monoclinic hafnia (P21/c, #14), defect pair of an oxygen-site vacancy and a zirconium atom occupying a hafnium lattice site (VO–ZrHf), charge -1, spin 1/2, on the O site with 4 Hf at a mean 2.20 Å, about C1 symmetry, nucleus: Hf with 6 O at 2.05 to 2.25 Å, 3.36 Å from the atom with the most spin by r2SCAN on HSE06 geometries → ∫(ρ↑ − ρ↓) dV over the atom's Voronoi cell 0.075 electrons
3C-silicon carbide (F-43m, #216), silver atom occupying a silicon lattice site (AgSi), 3C polytype, charge -1, spin 1, about C3v symmetry, nucleus: Si with 4 C at 1.82 to 1.89 Å, 1.82 Å from the atom with the most spin, mean of 3 alike by DFT-HSE06 → ∫(ρ↑ − ρ↓) dV over the atom's Voronoi cell 0.000 electrons, PAW-sphere s spin population of the atom -0.002 electrons, p contribution to the site's PAW-sphere spin magnetisation -0.005 electrons, integrated d spin density inside the atomic PAW sphere 0.006 electrons